First-principles data

PBE run on Fe (space group Fd-3m), (001) surface, 6.1 Å film finished: γ_surf = 2.57 J/m²; vs experimental value: Fe (phase not stated): mean surface energy = 2 J/m² (solid, at elevated temperature)
PBEsol run on trigonal Zn2STe (space group P3m1, No. 156), (11-20) surface plane, 6.1 Å film finished: γ_surf = 0.28 J/m²
PET-OMAD-S+D3(BJ) (machine-learned potential) run on monoclinic Sc3Ga2N5 (space group C2/m, No. 12), (100) surface plane, 13.5 Å film finished: γ_surf = 3.33 J/m²
EAM (force field) run on rhombohedral Cu4Al (space group R-3m, No. 166), (10-11) surface plane, 6.8 Å film finished: γ_surf = 1.35 J/m²
r2SCAN run on SrHBr (space group P4/nmm), (100) surface, 6.3 Å film finished: γ_surf = 0.56 J/m²
PBEsol run on 4H hexagonal Ag, (0001) surface plane, 12.1 Å film (remark: doubtful: it includes the strain energy of another functional's geometry) finished: γ_surf = 0.98 J/m²; vs experimental value: Ag (Fm-3m): mean surface energy = 1.1 J/m² (solid-vapour, at the melting point)
PET-MAD-S 1.6 (machine-learned potential) run on hexagonal HfTaN2 (space group P-6m2, No. 187), (11-20) surface plane, 7.5 Å film finished: γ_surf = 2.78 J/m²
PET-MAD-S 1.6 (machine-learned potential) run on orthorhombic RuIrGe2 (space group Pmn21, No. 31), (010) surface plane, 11.8 Å film finished: γ_surf = 2.24 J/m²
PBE run on TiGeSi (space group F222), (110) surface, 6.4 Å film finished: γ_surf = 1.50 J/m²
rVV10 run on CaF2-type CoSi2, (111) surface plane, 9.3 Å film (remark: doubtful: it includes the strain energy of another functional's geometry) finished: γ_surf = 1.58 J/m²
PET-MAD-S 1.6 (machine-learned potential) run on TaNbN2 (space group P-6m2), (11-20) surface, 4.4 Å film finished: γ_surf = 2.64 J/m²
LDA run on rhombohedral Pb5S3Se2 (space group R-3m, No. 166), (11-20) surface plane, 8.5 Å film (remark: doubtful: it includes the strain energy of another functional's geometry) finished: γ_surf = 0.44 J/m²
PBEsol run on orthorhombic Pd2GeSi (space group Pmn21, No. 31), (100) surface plane, 3.5 Å film finished: γ_surf = 1.36 J/m²
PBE run on Al5PAs4 (space group Imm2), (100) surface, 4.0 Å film finished: γ_surf = 0.59 J/m²
PBEsol run on orthorhombic Bi2Se3 (space group Pnma, No. 62), (100) surface plane, 11.7 Å film finished: γ_surf = 0.15 J/m²
PBE run on tetragonal Cu2ScN2I (space group I-4m2, No. 119), (100) surface plane, 4.0 Å film finished: γ_surf = 0.28 J/m²
SevenNet-0 (machine-learned potential) run on RuTe2 (space group Pa-3), (001) surface, 9.6 Å film finished: γ_surf = 0.60 J/m²
PET-MAD-S 1.6 (machine-learned potential) run on ZnTe (space group F-43m), (110) surface, 10.9 Å film finished: γ_surf = 0.36 J/m²; vs experimental value: surface energy = 0.56 J/m² ((110) face, fracture energy, fracture experiments)
PBE run on cubic Fe2RuPb (space group Fm-3m, No. 225), (110) surface plane, 4.3 Å film (remark: doubtful: it includes the strain energy of another functional's geometry) finished: γ_surf = 0.52 J/m²
PBE run on tetragonal HfVO4 (space group I41md, No. 109), (110) surface plane, 9.5 Å film finished: γ_surf = 0.64 J/m²
WC run on tetragonal LiCoAs (space group P4/nmm, No. 129), (100) surface plane, 9.4 Å film (remark: doubtful: it includes the strain energy of another functional's geometry) finished: γ_surf = 1.23 J/m²
PBE run on orthorhombic TiSiO4 (space group Cmmm, No. 65), (010) surface plane, 9.4 Å film (remark: doubtful: it includes the strain energy of another functional's geometry) finished: γ_surf = 1.10 J/m²
PET-OMAD-S (machine-learned potential) run on trigonal HfSiC2 (space group P3m1, No. 156), (11-20) surface plane, 6.7 Å film finished: γ_surf = 1.51 J/m²
SevenNet-0+D3(BJ) (machine-learned potential) run on zinc-blende ZnO, (110) surface plane, 9.7 Å film finished: γ_surf = 1.18 J/m²
r2SCAN run on trigonal KAlMo2O8 (space group P-3m1, No. 164), (10-10) surface plane, 4.9 Å film (remark: doubtful: it includes the strain energy of another functional's geometry) finished: γ_surf = 2.16 J/m²
LDA run on orthorhombic RuAsP (space group Pmn21, No. 31), (100) surface plane, 7.3 Å film (remark: doubtful: it includes the strain energy of another functional's geometry) finished: γ_surf = 1.95 J/m²
PET-OMAD-S (machine-learned potential) run on fcc Cu, (001) surface plane, 7.1 Å film finished: γ_surf = 1.87 J/m²; vs experimental value: Cu (Fm-3m): mean surface energy = 1.67 J/m² (near melting point)
r2SCAN run on zinc-blende HgTe, (110) surface plane, 14.0 Å film finished: γ_surf = 0.15 J/m²
vdW-DF-C09 run on B1 YN, (110) surface plane, 20.8 Å film (remark: doubtful: it includes the strain energy of another functional's geometry) finished: γ_surf = 2.63 J/m²
LDA run on rhombohedral Hf2Ti2C3N (space group R-3m, No. 166), (11-20) surface plane, 6.3 Å film (remark: doubtful: it includes the strain energy of another functional's geometry) finished: γ_surf = 3.71 J/m²
PET-OMAD-S (machine-learned potential) run on trigonal Mg3SSe2 (space group P3m1, No. 156), (11-20) surface plane, 8.3 Å film finished: γ_surf = 0.50 J/m²
r2SCAN+rVV10 run on tetragonal PbSn4Se5 (space group I4/mmm, No. 139), (100) surface plane, 6.3 Å film (remark: doubtful: it includes the strain energy of another functional's geometry) finished: γ_surf = 0.64 J/m²